First-principles data

Calculations on SrGaN (P4/nmm) with r2SCAN yield an average QTAIM atomic volume of Sr of 17.5 Å^3, an average QTAIM atomic volume of Ga of 20.1 Å^3 and an average QTAIM atomic volume of N of 18.4 Å^3.
With r2SCAN, we obtain for Ta6MnFe (I4/mmm) an average QTAIM atomic volume of Ta of 16.8 Å^3, an average QTAIM atomic volume of Mn of 14.5 Å^3 and an average QTAIM atomic volume of Fe of 14.4 Å^3.
Calculations on C<sub>9</sub>H<sub>6</sub>FeO<sub>8</sub> (P-1) with r2SCAN+rVV10 yield an average QTAIM atomic volume of Fe of 8.0 Å^3, an average QTAIM atomic volume of H of 6.6 Å^3, an average QTAIM atomic volume of C of 8.4 Å^3 and an average QTAIM atomic volume of O of 17.7 Å^3.
Calculations on TlSrScBr<sub>6</sub> (P-31c) with r2SCAN+rVV10 yield an average QTAIM atomic volume of Tl of 33.0 Å^3, an average QTAIM atomic volume of Sr of 19.7 Å^3, an average QTAIM atomic volume of Sc of 10.4 Å^3 and an average QTAIM atomic volume of Br of 41.4 Å^3.
With r2SCAN, we obtain for Sm6Co2In (Immm) an average QTAIM atomic volume of Sm of 25.4 Å^3, an average QTAIM atomic volume of Co of 24.6 Å^3 and an average QTAIM atomic volume of In of 40.1 Å^3.
Calculations on CrPd<sub>12</sub>Cu<sub>3</sub> (P4/mmm) with r2SCAN yield an average QTAIM atomic volume of Cr of 10.5 Å^3, an average QTAIM atomic volume of Pd of 15.4 Å^3 and an average QTAIM atomic volume of Cu of 11.2 Å^3.
With r2SCAN, we obtain for MgTi<sub>4</sub>Zn<sub>5</sub> (P4/mmm) an average QTAIM atomic volume of Mg of 6.2 Å^3, an average QTAIM atomic volume of Ti of 12.3 Å^3 and an average QTAIM atomic volume of Zn of 20.2 Å^3.
With r2SCAN, we obtain for V12PtSi3 (Pmmm) an average QTAIM atomic volume of V of 11.1 Å^3, an average QTAIM atomic volume of Pt of 21.7 Å^3 and an average QTAIM atomic volume of Si of 17.8 Å^3.
Calculations on Mg<sub>2</sub>Au<sub>3</sub>Zn (P4/mmm) with r2SCAN yield an average QTAIM atomic volume of Mg of 5.6 Å^3, an average QTAIM atomic volume of Au of 26.0 Å^3 and an average QTAIM atomic volume of Zn of 11.8 Å^3.
Calculations on Cs<sub>4</sub>UO<sub>2</sub>(CO<sub>3</sub>)<sub>3</sub> (C2/c) with r2SCAN yield an average QTAIM atomic volume of Cs of 35.6 Å^3, an average QTAIM atomic volume of U of 14.2 Å^3, an average QTAIM atomic volume of C of 3.5 Å^3 and an average QTAIM atomic volume of O of 16.7 Å^3.
With r2SCAN+rVV10, we obtain for La<sub>7</sub>SiBi<sub>2</sub>N<sub>2</sub> (I4/mmm) an average QTAIM atomic volume of La of 24.2 Å^3, an average QTAIM atomic volume of Si of 35.2 Å^3, an average QTAIM atomic volume of Bi of 49.7 Å^3 and an average QTAIM atomic volume of N of 14.1 Å^3.
With r2SCAN+rVV10, we obtain for NaAg<sub>5</sub>Br<sub>8</sub> (I-4) an average QTAIM atomic volume of Na of 9.4 Å^3, an average QTAIM atomic volume of Ag of 19.0 Å^3 and an average QTAIM atomic volume of Br of 30.5 Å^3.
With r2SCAN+rVV10, we obtain for RbCrSnS<sub>4</sub> (Pm) an average QTAIM atomic volume of Rb of 27.8 Å^3, an average QTAIM atomic volume of Cr of 9.9 Å^3, an average QTAIM atomic volume of Sn of 14.2 Å^3 and an average QTAIM atomic volume of S of 28.5 Å^3.
With r2SCAN+U, we obtain for Sr<sub>2</sub>CoOsO<sub>6</sub> (P-1) an average QTAIM atomic volume of Sr of 15.7 Å^3, an average QTAIM atomic volume of Co of 8.5 Å^3, an average QTAIM atomic volume of Os of 9.8 Å^3 and an average QTAIM atomic volume of O of 12.2 Å^3.
With r2SCAN, we obtain for Y<sub>4</sub>NS<sub>3</sub> (I4/mmm) an average QTAIM atomic volume of Y of 15.0 Å^3, an average QTAIM atomic volume of N of 19.3 Å^3 and an average QTAIM atomic volume of S of 26.1 Å^3.
With r2SCAN+rVV10, we obtain for Ba<sub>2</sub>BiZnS<sub>5</sub> (Cmc2<sub>1</sub>) an average QTAIM atomic volume of Ba of 25.7 Å^3, an average QTAIM atomic volume of Bi of 21.1 Å^3, an average QTAIM atomic volume of Zn of 13.2 Å^3 and an average QTAIM atomic volume of S of 29.6 Å^3.